At the transition-state theory on r2SCAN+rVV10 (no better than guessing on published processes) level, the initial uptake of RuO4 with no inhibitor on bare Ru(10-10) versus amorphous SiO2 with 4.1 OH per nm² (precursor at 10 Pa) (remark: this method missed its lab check on sticking probabilities; first steps on ideal surfaces, not a film's selectivity; one patch of a glass that a learned potential made; the limits are for a further step that takes 1 s or no time; the slab has a lower form; this approach missed its lab check on selectivity; uptake on Ru(10-10) may be too high) shows a log10 uptake-rate ratio, Ru(10-10) over SiO2, at 150 °C (lower bound) of 11.3, a log10 uptake-rate ratio, Ru(10-10) over SiO2, at 250 °C (lower bound) of 10.0, a log10 uptake-rate ratio, Ru(10-10) over SiO2, at 350 °C (lower bound) of 9.1, a log10(uptake rate on Ru(10-10) / uptake rate on SiO2) at 150 °C, upper limit of 23.4, a log10(uptake rate on Ru(10-10) / uptake rate on SiO2) at 250 °C, upper limit of 22.0 and a log10(uptake rate on Ru(10-10) / uptake rate on SiO2) at 350 °C, upper limit of 21.1.